First-principles data

crystal; system; theory; remark; Cl-Cl interatomic distance at the saddle point, a bond the reaction breaks [angstrom]; lower bound on the barrier's imaginary frequency along the reaction coordinate at the transition state [cm^-1]
bare monoclinic HfO2(001); etch step Cl2(g) → Cl (on 1 Hf and 1 O) + Cl (on 2 Hf), with the surface's Hf-O formed, and Hf-O parted (Cl2 breaking its Cl-Cl bond), 1.06 nm² cell; r2SCAN+rVV10; "the saddle covers only a later part of the step; the saddle may be that of another motion; the surface is metastable, as it has a lower form"; 3.21; 71